| crystal | space group | functional | reflectance at a wavelength of 450 nm [%] | reflectance at a wavelength of 550 nm [%] | reflectance at a wavelength of 633 nm [%] | reflectance at a wavelength of 650 nm [%] |
|---|---|---|---|---|---|---|
| CoPdZn$_{2}$ | P4/mmm, No. 123 | r²SCAN | 46 | 52 | 55 | 56 |